Simulation summary

Within GFN1-xTB (tight binding), Ge$_{7}$C (C2/m) (remark: without LO-TO splitting) is found to have a highest zone-center phonon frequency of 391 cm⁻¹. Within optB88-vdW, CuPt-ordered Ga2PAs (R3m) is found to have a volume of 22.2 Å³ per atom. Zr$_{7}$Ni$_{6}$B$_{8}$ (P6/m) was studied in DFT (PBE), where its volume equals 12.1 Å³ per atom. Within DFT (PBEsol), 4H-SiC (external pressure of 6 GPa) is found to have a calculated band gap of 2.12 eV. As measured, SiC (4H, P63mc) at ambient pressure has a band gap of 3.26 eV (300 K). Within DFT (PBEsol), Al3PAs2 (P3m1) (+1.5% biaxial strain in the (0001) plane) is found to have a strain normal to the (0001) plane of -0.798 %. SiGe (P3m1) (+3.6% uniaxial strain along [11-20]) was studied in GFN1-xTB (tight binding), where its lowest optical phonon at the zone centre (negative if imaginary) equals 47.90 cm⁻¹. Within PBE+U, Ag$_{2}$MnCoO$_{3}$ (P2$_{1}$2$_{1}$2$_{1}$) is found to have a net magnetic moment of 0.29 μB per atom. Sr2HfZrO6 (Pmm2) (at 3 GPa) was studied in optB88-vdW (remark: doubtful: this method may have relaxed the cell to another structure than the given one), where its calculated smallest direct gap equals 3.750 eV.